Simulation summary

r2SCAN gives Ca4NiAu (Pmc2_1, #26) a photon-energy span of the optically clear window above the lowest-lying plasmon mode of 0.00 eV, a spectral bandwidth of optical hyperbolicity of 0.00 eV, a CIE 1976 a,b chroma of 6, a CIE L* of 82, a CIE a* of 3 and a b* component in CIE L*a*b* color space of 6.
r2SCAN gives KBaNb2O6 (Fm-3m) a photon-energy span of the optically clear window above the lowest-lying plasmon mode of 2.25 eV, a spectral bandwidth of optical hyperbolicity of 0.00 eV, a CIE 1976 a,b chroma of 24, a CIE L* of 21, a CIE a* of -3 and a b* component in CIE L*a*b* color space of -24.